Simulation summary

We ran r2SCAN on AuGeAs$_{2}$ in C2/m, No. 12 (at p = 5 GPa) and found that its volume per atom is 19.0 Å3/atom.